Calculated properties

Formula & Space group & Method & Computed direct band gap [eV] \\
\hline
Ga$_{2}$BiSbO$_{8}$ & No. 71 & SCAN0 & 2.536 \\